{"compound": "KAg3Te2", "space_group": "P321", "method": "r2SCAN+rVV10", "magnetic moment [μB per atom]": 0.00}